DFT results

Calculations on Ta₃Pt₄ (space group I4/mmm) with PET-OMAD-S (machine-learned potential) yield a formation enthalpy of -0.7 eV/atom.